Computed values

MACE-MPA-0 (machine-learned potential) run on MnP2SnSe4S2, isolated sheet (remark: doubtful: the cell and its end members may not have kept one structure) finished: mixing energy relative to isostructural MnP2SnS6 and MnP2SnSe6 sheets = -2.788 meV per atom
MACE-MPA-0 (machine-learned potential) run on MnP2SnSe5S, sheet (remark: doubtful: the cell and its end members may not have kept one structure) finished: mixing energy relative to isostructural MnP2SnS6 and MnP2SnSe6 sheets = -1.464 meV per atom